DFT results

Task: estimate the rev-vdW-DF2 result for the reaction Al(N(CH₃)₂)(EtCp)* → Al(EtCp)* + N(CH₃)₂* on Al/Ru-terminated RuAl(110).
Answer: Al-N bond length in the transition state (breaking bond) 2.55 Å, rigid-slab imaginary frequency at the first-order saddle point, given as a positive number 46 cm^-1, total net Bader charge of the adsorbed species in the TS geometry 0.22 e and change in forward activation energy on including zero-point energy -0.05 eV

Task: estimate the rev-vdW-DF2 result for the reaction Al(Me-amd)Cl* → AlCl* + Me-amd* on Al-terminated NiAl(100) (Me-amd: N,N'-dimethylacetamidinate).
Answer: Al-N bond length in the transition state (breaking bond) 2.51 Å, rigid-slab imaginary frequency at the first-order saddle point, given as a positive number 97 cm^-1, total net Bader charge of the adsorbed species in the TS geometry -1.32 e and change in forward activation energy on including zero-point energy 0.01 eV

Q: What does rev-vdW-DF2 give for the reaction AlH2(N(CH3)2)* → AlH2* + N(CH3)2* on Al/Cu-terminated θ-CuAl2(101)?
A: The Al-N bond length in the transition state (breaking bond) is 3.10 Å, the rigid-slab imaginary frequency at the first-order saddle point, given as a positive number is 158 cm^-1, the total net Bader charge of the adsorbed species in the TS geometry is -0.48 e and the change in forward activation energy on including zero-point energy is -0.06 eV.

Task: estimate the rev-vdW-DF2 result for the reaction Al(N(CH3)2)2Cl* → Al(N(CH3)2)Cl* + N(CH3)2* on Al/Cu-terminated η2-CuAl(001) (axes b < c < a) (remark: the barrier may be too low, as DFT didn't follow the whole path).
Answer: Al-N bond length in the transition state (breaking bond) 2.73 Å, rigid-slab imaginary frequency at the first-order saddle point, given as a positive number 66 cm^-1, total net Bader charge of the adsorbed species in the TS geometry -0.68 e and change in forward activation energy on including zero-point energy -0.07 eV